Calculated properties

compound; system; theory; remark; result
surface dissociation of adsorbed N2 to 2 adsorbed N atoms on the silicon-terminated (110) facet of Mo5Si3; -; optB88-vdW//rev-vdW-DF2; not checked against measurements; reaction energy (each species adsorbed separately) -1.47 eV
antipolar Pbca-Hf0.75Zr0.25O2 with 12.5% of the host cations replaced by gadolinium and 3.12% of the oxygen sites left vacant to compensate; stress-free, Hf21Zr7Gd4O62 SQS supercell, one configuration; r2SCAN+rVV10; -; "effective coordination number of O 3.4; mean bond length of O 2.143 Å"